lanthanum lutetium oxide LaLuO3 (P3m1), uniaxial [0001] strain of -1% by SevenNet-l3i5 (machine-learned potential) => strain energy 0.487 meV per atom, uniaxial tensile stress (negative in compression) -1.057 GPa
C (Fd-3m), -2% isotropic strain within the (001) plane by AIREBO (force field) => strain energy 17.78 meV per atom, ⟨σ_∥⟩ (tension positive) -26.20 GPa
silver gallium aluminum sulfide Ag2GaAlS4 (I-4), +2.4% (001) biaxial strain, out-of-plane dimension fixed by PET-OMAD-S (machine-learned potential) => strain energy 10.79 meV per atom, ⟨σ_∥⟩ (tension positive) 3.232 GPa
ordered Ge1.5Si1.5N4 (P-6), uniaxial [0001] strain of +1% by PET-OMat-S (machine-learned potential) => strain energy 1.460 meV per atom, uniaxial tensile stress (negative in compression) 4.019 GPa
W, +2% isotropic strain within the (001) plane by spline MEAM (force field) => strain energy 21.49 meV per atom, ⟨σ_∥⟩ (tension positive) 10.18 GPa
titanium molybdenum carbide Ti4MoC5 (R-3m), uniaxial [0001] strain of +1% by GFN1-xTB (tight binding) => strain energy 0.907 meV per atom, uniaxial tensile stress (negative in compression) 2.792 GPa
LiFe6Ga4 intermetallic (R-3m), -4.5% isotropic strain within the (0001) plane by MACE-MPA-0 (machine-learned potential) => strain energy 56.16 meV per atom, ⟨σ_∥⟩ (tension positive) -17.16 GPa
O2Si (P6_522), uniaxially strained by +1.5% along [0001], zero transverse strain by GGA-PBE => strain energy 1.953 meV per atom, uniaxial tensile stress (negative in compression) 2.265 GPa
AuCu3-type Sn3Th (Pm-3m), -3% isotropic strain within the (001) plane by PET-MAD-S 1.6 (machine-learned potential) => strain energy 10.35 meV per atom, ⟨σ_∥⟩ (tension positive) -2.594 GPa
calcium palladium fluoride CaPdF6 (R-3), -2% isotropic strain within the (0001) plane by GGA-PBEsol => strain energy 1.733 meV per atom, ⟨σ_∥⟩ (tension positive) -0.474 GPa
altaite (PbTe), uniaxial [001] strain of +2.4% by GGA-PBEsol => strain energy 6.813 meV per atom, uniaxial tensile stress (negative in compression) 2.620 GPa
β-NaFeO2-type GeN2Zn, -1% isotropic strain within the (100) plane by PET-OMat-S (machine-learned potential) => strain energy 2.516 meV per atom, ⟨σ_∥⟩ (tension positive) -3.444 GPa